DD-RSH-CAM run on B4C in Cm, No. 8, Ag_i center (remark: the guest may have taken a host atom's site) finished: dNN(Ag–C) at q = -3 = 2.03 Å